First-principles data

Cs2LiTlF6 (Fm-3m) | r2SCAN, of the electrons alone, at long wavelengths | RI: 1.580 | n_max − n_min: 0.000
KTlSe2 (R-3m) | r²SCAN | cell volume per atom: 29.0 Å³ per atom